DFT results

F6 In1 Mn1 Sc1 in P312 was studied in r2SCAN+U, where its shear modulus of elasticity equals 10.4 GPa, its elastic modulus equals 28.2 GPa, its Poisson ratio (ν) equals 0.36, its density equals 3.48 g/cm³, its incompressibility K equals 26.2 GPa and its universal elastic anisotropy index equals 1.5.

Mn7 O48 P12 Sb1 in P1 was studied in r2SCAN+U, where its mean Bader atomic volume of manganese equals 6.5 Å³, its mean Bader atomic volume of antimony equals 8.2 Å³, its mean Bader atomic volume of phosphorus equals 2.7 Å³ and its mean Bader atomic volume of oxygen equals 14.5 Å³.

Al2 Au2 Ca1 in P4/nmm was studied in r2SCAN meta-GGA, where its colour parameter L* equals 85, its CIELAB a* (+ red, − green) equals 1, its yellowness (b*) equals 1 and its metric chroma C*ab equals 2.

Within r2SCAN meta-GGA, Ag3 Pt7 in Amm2 is found to have a ρλ along the worst axis of 20.5 ×10⁻¹⁶ Ω m².